First-principles data

## amorphous TiO2 surface with an OH density of 4.1 nm⁻², bis(ethylcyclopentadienyl)ruthenium adsorbed on a full inhibitor layer of pyridine (bound by pyridine + H* → C5H6N*; 1.4 per nm²), less one molecule per cell,, cell footprint 1.46 nm²
transition-state theory on HSE06-D3(BJ)//r2SCAN+rVV10 results
remark: not checked against measurements; one patch of a glass that a learned potential made; with estimated vibrations
activation energy for molecular desorption from the Arrhenius equation at 250 °C: 1.02 eV
log10 of the rate coefficient for molecular desorption in s⁻¹ at 150 °C: 6.1
log10 of the rate coefficient for molecular desorption in s⁻¹ at 250 °C: 8.4
log10 of the rate coefficient for molecular desorption in s⁻¹ at 350 °C: 10.0

## amorphous SiO2 surface with an OH density of 4.1 nm⁻², HfCl4 adsorbed on a full inhibitor layer of trimethoxy(propyl)silane (bound by Si(nPr)(OMe)3 + H* → SiC5H13O2* + CH4O; 2.8 per nm²), cell footprint 1.45 nm²
transition-state theory on rev-vdW-DF2//r2SCAN+rVV10 results
remark: not checked against measurements; one patch of a glass that a learned potential made; the slab has a lower form; with estimated vibrations
activation energy for molecular desorption from the Arrhenius equation at 250 °C: 0.79 eV
log10 of the rate coefficient for molecular desorption in s⁻¹ at 150 °C: 9.6
log10 of the rate coefficient for molecular desorption in s⁻¹ at 250 °C: 11.4
log10 of the rate coefficient for molecular desorption in s⁻¹ at 350 °C: 12.6

## NH-functionalized TiN(111) with all sites of the next N plane taken by NH, bis(ethylcyclopentadienyl)ruthenium adsorbed, cell footprint 0.93 nm²
transition-state theory on r2SCAN+rVV10 results
remark: not checked against measurements
activation energy for molecular desorption from the Arrhenius equation at 250 °C: 0.91 eV
log10 of the pre-exponential for desorption of the adsorbed molecule without reaction, in s⁻¹, at 250 °C: 17.5
log10 of the rate coefficient for molecular desorption in s⁻¹ at 150 °C: 6.6
log10 of the rate coefficient for molecular desorption in s⁻¹ at 250 °C: 8.7
log10 of the rate coefficient for molecular desorption in s⁻¹ at 350 °C: 10.1
log10 of the rate coefficient for molecular desorption in s⁻¹ at 450 °C: 11.1

## pristine W(110), HfCl4 adsorbed on a full inhibitor layer of N,N-dimethylaniline (bound by PhNMe2 → C8H10N* + ½ H2; 2.0 per nm²), cell footprint 1.48 nm²
transition-state theory on optB88-vdW//r2SCAN+rVV10 results
remark: not checked against measurements; with estimated vibrations
activation energy for molecular desorption from the Arrhenius equation at 250 °C: 0.92 eV
log10 of the rate coefficient for molecular desorption in s⁻¹ at 150 °C: 7.3
log10 of the rate coefficient for molecular desorption in s⁻¹ at 250 °C: 9.4
log10 of the rate coefficient for molecular desorption in s⁻¹ at 350 °C: 10.9

## amorphous HfO2 surface with an OH density of 6.7 nm⁻², tetrakis(dimethylamido)hafnium adsorbed on a full inhibitor layer of trichloro(propyl)silane (bound by Si(nPr)Cl3 + H* → SiC3H7Cl2* + HCl; 2.5 per nm²), less one molecule per cell,, cell footprint 1.19 nm²
transition-state theory on optB88-vdW//r2SCAN+rVV10 results
remark: not checked against measurements; one patch of a glass that a learned potential made; with estimated vibrations
activation energy for molecular desorption from the Arrhenius equation at 250 °C: 1.16 eV
log10 of the rate coefficient for molecular desorption in s⁻¹ at 150 °C: 5.2
log10 of the rate coefficient for molecular desorption in s⁻¹ at 250 °C: 7.9
log10 of the rate coefficient for molecular desorption in s⁻¹ at 350 °C: 9.7

## pristine Co(0001), bis(cyclopentadienyl)cobalt adsorbed on a full inhibitor layer of (dimethylamino)trimethylsilane (bound by SiMe3(NMe2) → SiC5H14N* + ½ H2; 2.0 per nm²), less one molecule per cell,, cell footprint 1.47 nm²
transition-state theory on r2SCAN+rVV10 results
remark: not checked against measurements; with estimated vibrations
activation energy for molecular desorption from the Arrhenius equation at 250 °C: 1.03 eV
log10 of the pre-exponential for desorption of the adsorbed molecule without reaction, in s⁻¹, at 250 °C: 16.5
log10 of the rate coefficient for molecular desorption in s⁻¹ at 150 °C: 4.2
log10 of the rate coefficient for molecular desorption in s⁻¹ at 250 °C: 6.6
log10 of the rate coefficient for molecular desorption in s⁻¹ at 350 °C: 8.2

## pristine Ru(0001), HfCl4 adsorbed on a full inhibitor layer of trimethylamine (bound by NMe3 → C3H8N* + ½ H2; 3.2 per nm²), less one molecule per cell,, cell footprint 1.57 nm²
transition-state theory on rev-vdW-DF2//r2SCAN+rVV10 results
remark: not checked against measurements; with estimated vibrations
activation energy for molecular desorption from the Arrhenius equation at 250 °C: 1.91 eV
log10 of the rate coefficient for molecular desorption in s⁻¹ at 150 °C: -5.2
log10 of the rate coefficient for molecular desorption in s⁻¹ at 250 °C: -0.8
log10 of the rate coefficient for molecular desorption in s⁻¹ at 350 °C: 2.1

## amorphous Al2O3 surface with an OH density of 7.2 nm⁻², tetrakis(dimethylamido)molybdenum adsorbed on a full inhibitor layer of bis(dimethylamino)dimethylsilane (bound by SiMe2(NMe2)2 + H* → SiC4H12N* + C2H7N; 1.8 per nm²), less one molecule per cell,, cell footprint 1.11 nm²
transition-state theory on optB88-vdW//r2SCAN+rVV10 results
remark: not checked against measurements; its electronic state is in doubt; one patch of a glass that a learned potential made; the slab has a lower form; with estimated vibrations
activation energy for molecular desorption from the Arrhenius equation at 250 °C: 1.51 eV
log10 of the rate coefficient for molecular desorption in s⁻¹ at 150 °C: 5.1
log10 of the rate coefficient for molecular desorption in s⁻¹ at 250 °C: 8.6
log10 of the rate coefficient for molecular desorption in s⁻¹ at 350 °C: 10.9

## amorphous Si3N4, surface groups: 4.3 NH2/nm² + 4.3 NH/nm², (diethylamino)trimethylsilane adsorbed, cell footprint 1.16 nm²
transition-state theory on rev-vdW-DF2//r2SCAN+rVV10 results
remark: not checked against measurements; one patch of a glass that a learned potential made; the slab has a lower form
activation energy for molecular desorption from the Arrhenius equation at 250 °C: 0.60 eV
log10 of the rate coefficient for molecular desorption in s⁻¹ at 150 °C: 10.9
log10 of the rate coefficient for molecular desorption in s⁻¹ at 250 °C: 12.3

## pristine Mo(110), Mo(C6H6)2 adsorbed, cell footprint 1.12 nm²
transition-state theory on r2SCAN+rVV10 results
remark: a structure isn't fully relaxed; crowded by its periodic images; the adsorbed molecule has a nearly broken bond
activation energy for molecular desorption from the Arrhenius equation at 250 °C: 4.64 eV
log10 of the pre-exponential for desorption of the adsorbed molecule without reaction, in s⁻¹, at 250 °C: 17.9
log10 of the rate coefficient for molecular desorption in s⁻¹ at 150 °C: -37.4
log10 of the rate coefficient for molecular desorption in s⁻¹ at 250 °C: -26.8
log10 of the rate coefficient for molecular desorption in s⁻¹ at 350 °C: -19.6
log10 of the rate coefficient for molecular desorption in s⁻¹ at 450 °C: -14.5

## bare Cu(111), HfI4 adsorbed on a full inhibitor layer of butanethiol (bound by BuSH → C4H9S* + ½ H2; 6.1 per nm²), less one molecule per cell,, 1.48 nm² cell
transition-state theory on optB88-vdW//r2SCAN+rVV10 results
remark: not checked against measurements; with estimated vibrations
activation energy for molecular desorption from the Arrhenius equation at 250 °C: 0.71 eV
log10 of the rate coefficient for molecular desorption in s⁻¹ at 150 °C: 9.3
log10 of the rate coefficient for molecular desorption in s⁻¹ at 250 °C: 10.9
log10 of the rate coefficient for molecular desorption in s⁻¹ at 350 °C: 12.0

## Cu2O(100) with 5.6×10¹⁴ cm⁻² bridging OH (copper native oxide model), tetrakis(dimethylamido)titanium adsorbed, cell footprint 1.43 nm²
transition-state theory on r2SCAN+rVV10 results
remark: not checked against measurements
activation energy for molecular desorption from the Arrhenius equation at 250 °C: 1.07 eV
log10 of the pre-exponential for desorption of the adsorbed molecule without reaction, in s⁻¹, at 250 °C: 18.9
log10 of the rate coefficient for molecular desorption in s⁻¹ at 150 °C: 6.1
log10 of the rate coefficient for molecular desorption in s⁻¹ at 250 °C: 8.6
log10 of the rate coefficient for molecular desorption in s⁻¹ at 350 °C: 10.2
log10 of the rate coefficient for molecular desorption in s⁻¹ at 450 °C: 11.4

## amorphous Ta2O5 with 4.7 OH per nm², tetrakis(ethylmethylamido)hafnium adsorbed, 1.27 nm² cell
transition-state theory on HSE06-D3(BJ)//r2SCAN+rVV10 results
remark: not checked against measurements; crowded by its periodic images; one patch of a glass that a learned potential made; the slab has a lower form
activation energy for molecular desorption from the Arrhenius equation at 250 °C: 2.09 eV
log10 of the rate coefficient for molecular desorption in s⁻¹ at 150 °C: -2.7
log10 of the rate coefficient for molecular desorption in s⁻¹ at 250 °C: 2.1
log10 of the rate coefficient for molecular desorption in s⁻¹ at 350 °C: 5.3
log10 of the rate coefficient for molecular desorption in s⁻¹ at 450 °C: 7.6

## hydroxylated monoclinic ZrO2 (-111) surface with a bridging OH density of 4.5 nm⁻², MoCl5 adsorbed, cell footprint 1.33 nm²
transition-state theory on rev-vdW-DF2//r2SCAN+rVV10 results
remark: not checked against measurements; includes a rearrangement of the surface
activation energy for molecular desorption from the Arrhenius equation at 250 °C: 2.69 eV
log10 of the rate coefficient for molecular desorption in s⁻¹ at 150 °C: -14.2
log10 of the rate coefficient for molecular desorption in s⁻¹ at 250 °C: -8.0
log10 of the rate coefficient for molecular desorption in s⁻¹ at 350 °C: -3.9
log10 of the rate coefficient for molecular desorption in s⁻¹ at 450 °C: -0.9